Compound & Space group & Functional & Remark & Enthalpy of mixing ΔH$_{mix}$ from the P-6 end members Ge$_{3}$Si$_{3}$N$_{8}$ and Ge$_{3}$Sn$_{3}$N$_{8}$ [meV/atom] \\
\hline
Ge$_{3}$SnSi$_{2}$N$_{8}$ & Pm & DFT (LDA) & doubtful: the cell and its end members may not have kept one structure & 52.18 \\